Computed values

DFT-LDA predicts that ZrO2 (polar orthorhombic Pca2₁) doped with Lu on 6.25% of the cation sublattice and charge-balanced by vacancies on 1.56% of O sites ((001) layer biaxially strained by +2%, one Zr30Lu2O63 quasirandom cell, no configurational averaging) (remark: not checked against measurements) has an a-axis lattice parameter of 5.320 Å, a b-axis lattice parameter of 5.127 Å and a unit-cell dimension along the c axis of 4.986 Å.

HSE predicts that wurtzite Ga0.75Sc0.25N with Al on 8.33% of the cation sites (stress-free, one quasi-random Ga32Sc12Al4N48 cell) (remark: not checked against measurements) has an a-axis lattice parameter of 3.267 Å and a unit-cell dimension along the c axis of 5.179 Å.